Computed values

Crystal & Symmetry & Theory & Remark & B/G ratio & Speed of sound (longitudinal) [km s⁻¹] & Sound velocity v_T (shear mode) [km s⁻¹] & Average speed of sound [km s⁻¹] & Debye temperature T_D [K] & Minimum phonon thermal conductivity [W/m·K] \\
\hline
CeTa3O9 & C2/m & r²SCAN+U & - & 2.07 & 6.13 & 3.32 & 3.71 & 481 & 1.4 \\
PdPtGe2 & P21/m & r²SCAN & metallic, and in good metals electrons carry most of the heat & 2.43 & 4.45 & 2.29 & 2.57 & 302 & 0.78 \\
FeCuAl2 & P4/mmm, tetragonal & r²SCAN & metallic, and in good metals electrons carry most of the heat & 1.46 & 6.70 & 4.01 & 4.44 & 571 & 1.5 \\
Mo2O4(PO4) & P212121, orthorhombic & r²SCAN+U & metallic, and in good metals electrons carry most of the heat & 0.97 & 6.30 & 4.15 & 4.54 & 565 & 1.4 \\
BaSr3Sb2O & I4mm, tetragonal & r²SCAN+rVV10 & - & 1.52 & 3.99 & 2.36 & 2.62 & 246 & 0.49 \\
AgZnAl6 & Amm2, orthorhombic & r²SCAN & metallic, and in good metals electrons carry most of the heat & 2.97 & 5.56 & 2.68 & 3.02 & 356 & 0.96 \\
LaScNi2Si4 & Amm2, orthorhombic & r²SCAN & metallic, and in good metals electrons carry most of the heat & 1.95 & 6.34 & 3.50 & 3.90 & 457 & 1.1 \\
Cu2NiSnS4 & P1, triclinic & r²SCAN & - & 2.78 & 4.90 & 2.41 & 2.71 & 302 & 0.76 \\
MgWRh2 & P4/mmm, tetragonal & r²SCAN & metallic, and in good metals electrons carry most of the heat & 1.79 & 5.19 & 2.94 & 3.27 & 397 & 1.0 \\
Zr2MnSi2 & C2/m & r²SCAN & metallic, and in good metals electrons carry most of the heat & 1.42 & 6.70 & 4.04 & 4.46 & 519 & 1.3 \\
CuAgAu4 & C2/m, monoclinic & r²SCAN & metallic, and in good metals electrons carry most of the heat & 5.87 & 3.33 & 1.24 & 1.41 & 164 & 0.50 \\
Mn3GeC & I4/mcm & r²SCAN & metallic, and in good metals electrons carry most of the heat & 1.55 & 6.11 & 3.60 & 3.99 & 524 & 1.4 \\
Hf5MnCo4 & P4/mmm, tetragonal & r²SCAN & metallic, and in good metals electrons carry most of the heat & 1.91 & 4.61 & 2.56 & 2.85 & 338 & 0.86 \\
MnP-type IrSi & Pnma, orthorhombic & r²SCAN & - & 2.39 & 5.23 & 2.71 & 3.03 & 374 & 1.0 \\
Sr2LaTaO6 & P21/c, monoclinic & r²SCAN & - & 2.26 & 5.72 & 3.02 & 3.37 & 407 & 1.1 \\
Sc4N3F2 & C2/m, monoclinic & r²SCAN & metallic, and in good metals electrons carry most of the heat & 1.68 & 8.00 & 4.61 & 5.12 & 655 & 1.8 \\
Ta4Pd & Fmmm, orthorhombic & r²SCAN & metallic, and in good metals electrons carry most of the heat & 3.76 & 4.18 & 1.85 & 2.09 & 241 & 0.66 \\
MgZr6Te2 & P-62m & r²SCAN & metallic, and in good metals electrons carry most of the heat & 2.34 & 4.92 & 2.57 & 2.87 & 302 & 0.70 \\
Pd5As & C2/m & r²SCAN & metallic, and in good metals electrons carry most of the heat & 3.65 & 4.51 & 2.02 & 2.28 & 275 & 0.78 \\
Bi3AsTe2 & C2/c, monoclinic & r²SCAN+rVV10 & metallic, and in good metals electrons carry most of the heat & 3.62 & 2.81 & 1.26 & 1.43 & 135 & 0.30 \\
SrLaAg2 & Fm-3m, cubic & r²SCAN & metallic, and in good metals electrons carry most of the heat & 2.32 & 3.29 & 1.72 & 1.93 & 188 & 0.40 \\
Mg2AlSi & P21/m, monoclinic & r²SCAN & metallic, and in good metals electrons carry most of the heat & 1.70 & 6.65 & 3.81 & 4.24 & 473 & 1.1 \\
Hf4Rh7Ge6 & Im-3m, cubic & r²SCAN & metallic, and in good metals electrons carry most of the heat & 2.05 & 5.28 & 2.87 & 3.20 & 380 & 0.98 \\
Sc2Au4ZnGa & R-3m, rhombohedral & r²SCAN & metallic, and in good metals electrons carry most of the heat & 7.74 & 3.43 & 1.14 & 1.29 & 148 & 0.47 \\
BiS & Cm, monoclinic & r²SCAN+rVV10 & metallic, and in good metals electrons carry most of the heat & 1.78 & 2.81 & 1.59 & 1.77 & 175 & 0.37 \\
Zn2Ni11O13 & Immm & r²SCAN+U & - & 2.06 & 7.12 & 3.87 & 4.32 & 612 & 1.9 \\
Ca3NiSi3 & C2/m & r²SCAN & metallic, and in good metals electrons carry most of the heat & 1.86 & 5.62 & 3.14 & 3.50 & 378 & 0.87 \\
La3Rh9GeB2 & P-3m1 & r²SCAN & metallic, and in good metals electrons carry most of the heat & 4.83 & 4.62 & 1.86 & 2.11 & 246 & 0.71 \\
Cu2In2Te3S & C2, monoclinic & r²SCAN+rVV10 & - & 2.50 & 3.86 & 1.97 & 2.21 & 219 & 0.48 \\
Sc6AsSe2S3 & C2/m, monoclinic & r²SCAN & metallic, and in good metals electrons carry most of the heat & 1.71 & 6.26 & 3.59 & 3.98 & 444 & 1.0 \\
BaPbHgO2Br2 & Cm, monoclinic & r²SCAN+rVV10 & - & 2.35 & 2.92 & 1.52 & 1.70 & 174 & 0.39 \\
Tl2Hg3Te4 & C2/c, monoclinic & r²SCAN+rVV10 & - & 1.97 & 2.18 & 1.20 & 1.34 & 125 & 0.25 \\